Calculated properties

| Crystal | Symmetry | Theory | Remark | Result | observed |
|---|---|---|---|---|---|
| Ir₃Fe | I4/mmm, No. 139 | r2SCAN | - | magnetisation μ0M 0.93 T; unsigned degree of spin polarisation at EF 55 %; energy advantage of parallel spin alignment over the best alternative arrangement 62 meV per magnetic atom | - |
| Al₃Co₅Sm₄Ba₁₂O₃₀ | P1, No. 1 | r2SCAN | 4f moments left out; the magnetic order is undecided | magnetisation μ0M 0.11 T; energy advantage of parallel spin alignment over the best alternative arrangement -3 meV per magnetic atom | - |
| double perovskite NbCrSr₂O₆ | - | r2SCAN | - | magnetisation μ0M 0.00 T | - |
| UNi4In | F-43m | r2SCAN | the magnetic order is undecided | magnetisation μ0M 0.00 T; unsigned degree of spin polarisation at EF 0.00 %; energy advantage of parallel spin alignment over the best alternative arrangement -1 meV per magnetic atom | - |
| Cr₂NiO₄ | Imma, No. 74 | r2SCAN+U | the magnetic order is undecided | magnetisation μ0M 0.00 T; energy advantage of parallel spin alignment over the best alternative arrangement -50 meV per magnetic atom | Cr2NiO4 (phase not stated): saturation moment per atom 0.043 μB (saturation magnetisation at low temperature) |
| Li12Mo5O17 | P-1 | r2SCAN | - | magnetisation μ0M 0.00 T | - |
| Co₃FeYB | P6/mmm, No. 191 | r2SCAN | - | magnetisation μ0M 0.00 T; unsigned degree of spin polarisation at EF 0.00 %; energy advantage of parallel spin alignment over the best alternative arrangement -8 meV per magnetic atom | saturation moment per atom 0.717 μB |
| ZnMn₃N antiperovskite | - | r2SCAN | the magnetic order is undecided | magnetisation μ0M 0.00 T; unsigned degree of spin polarisation at EF 0.00 %; energy advantage of parallel spin alignment over the best alternative arrangement -1 meV per magnetic atom | - |
| Fe₂SiO₄ | Pnma, No. 62 | r2SCAN+U | - | magnetisation μ0M 0.00 T; energy advantage of parallel spin alignment over the best alternative arrangement -15 meV per magnetic atom | - |
| perovskite FeCaO₃ | Pnma, No. 62 | r2SCAN | the magnetic order is undecided | magnetisation μ0M 0.86 T; unsigned degree of spin polarisation at EF 2 %; energy advantage of parallel spin alignment over the best alternative arrangement 1 meV per magnetic atom | - |